Q: What does LDA give for anti-rutile dititanium nitride (001) (6.0 Å thick film)?
A: The electronic DOS in a window of about ±0.2 eV centered on the Fermi energy is 1.024 states/eV per atom.

Task: estimate the r2SCAN result for a (0001) film of TaCo3 (about 10 Å thick).
Answer: electronic DOS in a window of about ±0.2 eV centered on the Fermi energy 0.468 states/eV per atom, degree of spin polarisation around EF -78.79 % and maximum local spin moment 1.336 μ_B